According to PET-OMat-S (machine-learned potential), ordered Cd₀.₂₅Zn₀.₇₅S₀.₇₅Te₀.₂₅ (space group Cm, #8) has a volume per atom of 24 A^3/atom.

According to PET-OMat-S (machine-learned potential), AlAs₃Ga₂ (space group P3m1, #156) has a volume per atom of 24 A^3/atom.

At the WC level, ordered Ba₀.₅Ca₀.₅LiZn (space group Amm2, #38) (remark: doubtful: it includes the strain energy of another functional's geometry) shows a formation energy of -0.1 eV atom⁻¹.

At the DFT-PBEsol level, Al replacing Mo in C₂MoSi (space group P4̄m2, #115) (1/8 substitution) shows a cell length a of 3.117 Å, a length of lattice vector c of 4.763 Å, a ⟨d⟩ from the doped site to its 4 NNs of 2.028 Å and a volume change per atom of -0.431 %.